Calculated properties

ordered W0.5Mo0.5N [P-3m1], -0.5% uniaxial deformation along [0001] by rSCAN -> density of states within about 0.2 eV of the Fermi energy 0.415 states/eV per atom, ⟨vF⟩ 7.665 10⁵ m/s
AlGa2InSe4 [P3m1], (0001) in-plane biaxial strain of +2%, no out-of-plane cell relaxation by PBE+D4 -> calculated electronic band gap 0.50 eV
Al2Hf3Ba3 [P-4m2] by PBE (remark: doubtful: it includes the strain energy of another functional's geometry) -> enthalpy of formation 0.45 eV atom⁻¹
ZnHgCdTe3 [P3m1], +0.8% uniaxial deformation along [11-20] by Stillinger-Weber (force field) -> strain energy per atom 0.352 meV per atom, uniaxial tensile stress (negative in compression) 0.455 GPa